Computed values

| Formula | Symmetry | Theory | Result |
|---|---|---|---|
| ZrVMn | Imma | PBEsol | DOS within ~0.2 eV of E<sub>F</sub> 0.828 states/eV per atom |
| CuZnTe<sub>2</sub> | Pmc2<sub>1</sub> | AM05 | DOS within ~0.2 eV of E<sub>F</sub> 0.578 states/eV per atom |
| W<sub>6</sub>RuPt | P4/mmm | PBEsol | DOS within ~0.2 eV of E<sub>F</sub> 0.914 states/eV per atom |
| cadmium(II) telluride (CdTe) | I-4m2 | PBE | DOS within ~0.2 eV of E<sub>F</sub> 0.349 states/eV per atom; average Fermi velocity 10.50 10⁵ m/s |